Simulation summary

Within rSCAN, BiSbO4 (Cmc2_1, No. 36) is found to have a calculated minimum direct energy gap of 3.348 eV.